CoIn2TiO6 (space group R3), +2.25% biaxial strain in the (0001) plane | PET-OMat-S (machine-learned potential) | energy relative to the unstrained cell: 11.54 meV/atom | mean in-plane stress, positive in tension: 6.710 GPa
YAlCO (space group R3̄m), -0.8% uniaxial strain along [11-20] | SevenNet-l3i5 (machine-learned potential) | energy relative to the unstrained cell: 0.634 meV/atom | uniaxial stress, positive in tension: -1.884 GPa
wurtzite ZnSe, -2.25% uniaxial strain along [1-100] | Stillinger-Weber (force field) | energy relative to the unstrained cell: 2.598 meV/atom | uniaxial stress, positive in tension: -1.611 GPa
Ga₂PAs (space group Cm), +1% biaxial strain in the (010) plane | GFN1-xTB (tight binding) | energy relative to the unstrained cell: 1.773 meV/atom | mean in-plane stress, positive in tension: 1.237 GPa
Ba₄SnGe₃O₁₂ (space group P1), +1% biaxial strain in the (001) plane | PET-OMAD-S (machine-learned potential) | energy relative to the unstrained cell: 1.052 meV/atom | mean in-plane stress, positive in tension: 0.983 GPa
Ca₂Nb₂O₇ (space group C2/m), -2% biaxial strain in the (001) plane | GGA-PBEsol | energy relative to the unstrained cell: 5.440 meV/atom | mean in-plane stress, positive in tension: -2.647 GPa
Co₂Cu₄Al (space group C2/m), -1% biaxial strain in the (001) plane | PET-OMat-S (machine-learned potential) | energy relative to the unstrained cell: 1.791 meV/atom | mean in-plane stress, positive in tension: -2.408 GPa
B20 RuGe, +1.5% uniaxial strain along [001], other dimensions held | PET-OMat-S (machine-learned potential) | energy relative to the unstrained cell: 2.315 meV/atom | uniaxial stress, positive in tension: 3.275 GPa
InGaAl₃Sb₅ (space group R3m), +3% biaxial strain in the (0001) plane, other dimensions held | r²SCAN | energy relative to the unstrained cell: 20.61 meV/atom | mean in-plane stress, positive in tension: 3.375 GPa
L21 MnCo₂Al, +1.5% biaxial strain in the (001) plane, other dimensions held | PET-OMat-S (machine-learned potential) | energy relative to the unstrained cell: 7.214 meV/atom | mean in-plane stress, positive in tension: 6.303 GPa
Sr₂ZrTaO₆ (space group Fm3̄m), -0.5% uniaxial strain along [110] | PET-OMat-S (machine-learned potential) | energy relative to the unstrained cell: 0.179 meV/atom | uniaxial stress, positive in tension: -0.787 GPa
NbAs (space group I4₁md), -2.25% uniaxial strain along [110] | HSE | energy relative to the unstrained cell: 10.35 meV/atom | uniaxial stress, positive in tension: -8.701 GPa
CuInSn₂O₆ (space group R3), +1% uniaxial strain along [11-20] | MACE-MPA-0 (machine-learned potential) | energy relative to the unstrained cell: 0.652 meV/atom | uniaxial stress, positive in tension: 1.647 GPa
HgAsP (space group C2), -3.6% uniaxial strain along [010] | GGA-PBEsol (remark: doubtful) | energy relative to the unstrained cell: 6.801 meV/atom
CdHgZn₂S₄ (space group I4̄2m), +2% uniaxial strain along [001] | GGA-PBEsol | energy relative to the unstrained cell: 1.116 meV/atom | uniaxial stress, positive in tension: 0.869 GPa
Ta₂Ru₄CoNi (space group P4/mmm), -3% uniaxial strain along [001] | CHGNet 0.3.0 (machine-learned potential) (remark: doubtful: it relaxed to a cell whose proportions differ from the given one's by over 8%) | energy relative to the unstrained cell: 1.483 meV/atom | uniaxial stress, positive in tension: -1.013 GPa
La₃BiSe₂ (space group P3̄m1), +1.5% biaxial strain in the (0001) plane | PET-OMAD-S (machine-learned potential) | energy relative to the unstrained cell: 2.112 meV/atom | mean in-plane stress, positive in tension: 0.685 GPa
fluorite-type AuIn₂, +3.6% shear strain between [001] and [110] | GGA-PBEsol (remark: doubtful) | energy relative to the unstrained cell: 1.493 meV/atom
MgPb3Sn2Se6 (space group P3m1), +1% uniaxial strain along [11-20] | LDA | energy relative to the unstrained cell: 0.562 meV/atom | uniaxial stress, positive in tension: 0.676 GPa
Fe₄TiSi₃ (space group P4/mmm), +2% biaxial strain in the (001) plane, other dimensions held | r²SCAN | energy relative to the unstrained cell: 15.85 meV/atom | mean in-plane stress, positive in tension: 11.66 GPa
In₅P₂As₃ (space group I4̄m2), +0.8% biaxial strain in the (110) plane | SOGGA11 | energy relative to the unstrained cell: 0.590 meV/atom | mean in-plane stress, positive in tension: 0.451 GPa
In₂Ga₃AlAs₆ (space group C222), -1.5% biaxial strain in the (001) plane | PET-MAD-S 1.6 (machine-learned potential) | energy relative to the unstrained cell: 3.215 meV/atom | mean in-plane stress, positive in tension: -1.415 GPa
Hg₃ZnS₂Se₂ (space group P3m1), +1% uniaxial strain along [1-100], other dimensions held | GGA-PBEsol | energy relative to the unstrained cell: 0.459 meV/atom | uniaxial stress, positive in tension: 0.714 GPa
ZrTaRu₂ (space group P4/mmm), +2.4% uniaxial strain along [100] | PET-OMat-S (machine-learned potential) | energy relative to the unstrained cell: 2.662 meV/atom | uniaxial stress, positive in tension: 1.851 GPa